CH2NH2* on Ru(0001) by r²SCAN+rVV10//rev-vdW-DF2 (remark: the same calculation in rev-vdW-DF2 missed its lab check) -> formation energy relative to CH4(g), NH3(g) and H2(g) 0.05 eV